{"formula": "Re2HgO8", "sg": "P-3", "xc": "r2SCAN+rVV10", "electron mass (in the ab plane) [m_e]": 1.8, "electron mass (along c) [m_e]": 2.6}
{"formula": "SnBaI4", "sg": "C2/m", "xc": "r2SCAN+rVV10", "electron mass (along b) [m_e]": 0.22, "electron mass (at 6° from a) [m_e]": 0.78, "electron mass (at 6° from the normal to the ab plane) [m_e]": 2.4}
{"formula": "Hf2P2O12Se", "sg": "Cc", "xc": "DFT-r2SCAN", "electron mass (at 2° from the normal to the bc plane) [m_e]": 0.73, "electron mass (at 2° from c) [m_e]": 9.6, "electron mass (along b) [m_e]": 13}
{"formula": "BaSiS3", "sg": "C2/c", "xc": "r2SCAN+rVV10", "electron mass (at 18° from the normal to the bc plane) [m_e]": 0.78, "electron mass (at 18° from c) [m_e]": 1.8, "electron mass (along b) [m_e]": 4.3}
{"formula": "CuGa2O4", "sg": "P4122", "xc": "DFT-r2SCAN", "electron mass (in the ab plane) [m_e]": 9.4}
{"formula": "K2PaS3", "sg": "C2/m", "xc": "r2SCAN+rVV10", "electron mass (at 12° from [101]) [m_e]": 4.8, "electron mass (at 14° from [10−1]) [m_e]": 7.5, "electron mass (along b) [m_e]": 12}
{"formula": "Cu(OH)F (copper hydroxide fluoride)", "sg": "P21/c", "xc": "r2SCAN+rVV10", "electron mass (at 4° from c) [m_e]": 3.4, "electron mass (along b) [m_e]": 4.3}
{"formula": "AgLa2SbS5", "sg": "Cmc21", "xc": "DFT-r2SCAN", "electron mass (along c) [m_e]": 0.41, "electron mass (along b) [m_e]": 0.53, "electron mass (along a) [m_e]": 0.76}
{"formula": "WP4O12", "sg": "C2/c", "xc": "r2SCAN+U", "electron mass (along a) [m_e]": 6.5, "electron mass (along b) [m_e]": 26}
{"formula": "SnGaON", "sg": "Pca21", "xc": "r2SCAN+rVV10", "electron mass (along a) [m_e]": 0.43, "electron mass (along b) [m_e]": 1.1, "electron mass (along c) [m_e]": 1.2}
{"formula": "PbCsSbBr6", "sg": "P312", "xc": "r2SCAN+rVV10", "electron mass (in the ab plane) [m_e]": 0.82, "electron mass (along c) [m_e]": 1.3}
{"formula": "CuYBaTeSe2", "sg": "Cmcm", "xc": "r2SCAN+rVV10", "electron mass (along a) [m_e]": 0.33, "electron mass (along c) [m_e]": 0.93, "electron mass (along b) [m_e]": 1.3}
{"formula": "delafossite copper tantalum nitride", "xc": "DFT-r2SCAN", "electron mass (in the ab plane) [m_e]": 0.39, "electron mass (along c) [m_e]": 0.49}
{"formula": "UHgCl4", "sg": "C2/c", "xc": "r2SCAN+rVV10", "electron mass (at 4° from the normal to the bc plane) [m_e]": 29, "electron mass (at 4° from c) [m_e]": 40}
{"formula": "CH3LaO7S", "sg": "P43", "xc": "r2SCAN+rVV10", "electron mass (along c) [m_e]": 3.8}
{"formula": "NbBr3Cl", "sg": "C2/m", "xc": "r2SCAN+rVV10", "electron mass (at 14° from the normal to the ab plane) [m_e]": 1.7, "electron mass (along b) [m_e]": 1.7, "electron mass (at 14° from a) [m_e]": 6.1}
{"formula": "HgBaBr4", "sg": "I41/a", "xc": "r2SCAN+rVV10", "electron mass (in the ab plane) [m_e]": 0.41, "electron mass (along c) [m_e]": 0.59}
{"formula": "C6H4Cl3CsN2O3", "sg": "P21/m", "xc": "r2SCAN+rVV10", "electron mass (at 16° from [101]) [m_e]": 3.0, "electron mass (at 12° from [10−1]) [m_e]": 8.4, "electron mass (along b) [m_e]": 9.3}
{"formula": "stoiberite (V2Cu5O10)", "xc": "DFT-r2SCAN", "electron mass (at 5° from a) [m_e]": 4.5, "electron mass (along b) [m_e]": 13, "electron mass (at 5° from the normal to the ab plane) [m_e]": 20}
{"formula": "Zr2Ni2InSb", "sg": "Pm", "xc": "DFT-r2SCAN", "electron mass (along b) [m_e]": 0.51, "electron mass (along [10−1]) [m_e]": 0.54, "electron mass (along [101]) [m_e]": 1.8}
{"formula": "ReRb2O4", "sg": "C2/m", "xc": "DFT-r2SCAN", "electron mass (along b) [m_e]": 3.2, "electron mass (at 21° from the normal to the ab plane) [m_e]": 10, "electron mass (at 2° from [10−1]) [m_e]": 13}
{"formula": "Li2ZnI4 (lithium zinc iodide)", "sg": "Pnma", "xc": "r2SCAN+rVV10", "electron mass (along b) [m_e]": 0.51, "electron mass (along c) [m_e]": 0.83, "electron mass (along a) [m_e]": 1.3}
{"formula": "Co2P2O7 (cobalt(II) pyrophosphate)", "sg": "P-1", "xc": "r2SCAN+U", "electron mass (at 8° from the normal to the bc plane) [m_e]": 20, "electron mass (at 17° from c) [m_e]": 26}
{"formula": "Na3LiPa2Se6", "sg": "C2/m", "xc": "r2SCAN+rVV10", "electron mass (at 4° from [101]) [m_e]": 5.6, "electron mass (at 4° from [10−1]) [m_e]": 11, "electron mass (along b) [m_e]": 14}
{"formula": "SrV2O6 (strontium metavanadate)", "sg": "P-31m", "xc": "DFT-r2SCAN", "electron mass (in the ab plane) [m_e]": 1.2}
{"formula": "Au2SrGeSe4", "sg": "I222", "xc": "r2SCAN+rVV10", "electron mass (along b) [m_e]": 0.41, "electron mass (along a) [m_e]": 0.48, "electron mass (along c) [m_e]": 0.55}
{"formula": "C15H15FN2OS", "sg": "Cc", "xc": "r2SCAN+rVV10", "electron mass (at 7° from c) [m_e]": 2.7, "electron mass (at 7° from the normal to the bc plane) [m_e]": 39}
{"formula": "YP7", "sg": "P21/c", "xc": "DFT-r2SCAN", "electron mass (at 10° from the normal to the bc plane) [m_e]": 0.36, "electron mass (at 10° from c) [m_e]": 2.4, "electron mass (along b) [m_e]": 3.6}
{"formula": "TmO2H2Cl", "sg": "P21/m", "xc": "r2SCAN+rVV10", "electron mass (along b) [m_e]": 0.80, "electron mass (at 8° from [101]) [m_e]": 0.85, "electron mass (at 12° from [10−1]) [m_e]": 1.9}
{"formula": "Na2HgF6", "sg": "Pnnm", "xc": "DFT-r2SCAN", "electron mass (along c) [m_e]": 47}
{"formula": "AuTcP2O8", "sg": "P-1", "xc": "DFT-r2SCAN", "electron mass (at 13° from [10−1]) [m_e]": 3.4, "electron mass (at 16° from the normal to the ac plane) [m_e]": 5.6, "electron mass (at 27° from [101]) [m_e]": 14}
{"formula": "C16H8Ag2F6N2O4", "sg": "C2/c", "xc": "r2SCAN+rVV10", "electron mass (along b) [m_e]": 1.2}